Calculated properties

According to DFT (r2SCAN), the symmetric tilt grain boundary in hcp Ru with tilt axis [1-100] and grain boundary plane (33-65) (remark: this method missed its lab check) has a grain boundary energy of 1.898 J/m² and an excess volume per area of 0.26 Å.

According to rev-vdW-DF2//r²SCAN+rVV10, a full inhibitor layer of (dimethylamino)trimethylsilane (bound by SiMe3(NMe2) + H* → SiC3H9* + C2H7N) on native oxide of tungsten, modeled as amorphous WO<sub>3</sub> with 4.1 OH per nm² (2.7 molecules per nm² in a 1.46 nm² surface cell) (remark: r2SCAN+rVV10 missed its lab check on layers' densities and losses; one patch of a glass that a learned potential made; sensitive to the site) has a mean reaction energy per molecule of -0.87 eV and a reaction energy of putting back the most weakly held molecule of -0.44 eV.

According to optB88-vdW//rev-vdW-DF2, an adlayer of atomic N on Al/Co-terminated CoAl(110) (0.91 nm² cell) (remark: not checked against measurements) has a mean formation energy per adsorbate (1.1 per nm², against N2(g)) of -0.76 eV.

At the DFT (LDA) level, wz-AlN:Mg,W with 25% Mg and 8.33% W as percentages of all cation sites (0 GPa, Al<sub>32</sub>Mg<sub>12</sub>W<sub>4</sub>N<sub>48</sub> quasirandom supercell, single configuration) (remark: the gap is narrow, which makes responses unsure) shows a longitudinal sound speed along c at open circuit of 8.20 km/s.

At the scalar-relativistic LDA level, a neutral Ti atom interacting with a neutral Re atom in vacuum (lowest-energy state found, classical scattering from the repulsive branch, as a function of c.m. collision energy) (remark: not checked against measurements) shows a momentum-transfer cross section (at 100 eV) of 3.82 Å², a momentum-transfer cross section (at 300 eV) of 2.56 Å², a momentum-transfer cross section (at 1000 eV) of 1.49 Å² and a momentum-transfer cross section (at 3000 eV) of 0.803 Å².

At the DFT (r2SCAN) level, H at an interstitial site (H<sub>i</sub>) in InP (spin-polarized, total moment 1 μB at charge state 0 and 0 μB at charge state -1, not the lowest-energy structure but a metastable one at charge state 0) (remark: one charge is never the lowest (negative U); from an extrapolated curve; such values missed their lab check) shows a relaxation energy (charge 0, from the geometry of charge -1) of 0.38 eV and a Huang Rhys factor (charge 0, from the geometry of charge -1) of 32.

At the r²SCAN+rVV10 level, one CH4 molecule on free-standing monolayer h-BN with a triangular nine-atom hole (six B and three N) whose 9 rim atoms each carry one H (transition-state structure for through-plane transport) shows a distance of its centre of mass from the sheet's mid-plane of 0.01 Å, a lateral distance of its centre of mass from the defect's centre of 0.36 Å, a Bader charge of the molecule of 0.01 e, a shortest distance from the molecule's C to the sheet's H of 2.32 Å, a shortest distance from the molecule's H to the sheet's H of 1.91 Å and a longest C-H bond length in the molecule of 1.090 Å.

At the ωB97X-D3(BJ) level, the gas-phase reaction RuO4 + SiF(OSiH3)3 → RuO3(OSi(OSiH3)3)F (second reactant: a molecular model of a fluoride; surface modeled: silica) shows a Hirshfeld charge on the Ru in the first reactant of 1.07 e, a Si-F distance (reacting bond in the second reactant) of 1.58 Å, a Si-F Mayer bond order (reacting bond in the second reactant) of 1.22 and a Hirshfeld charge on the Si at the reaction site in the second reactant of 0.63 e.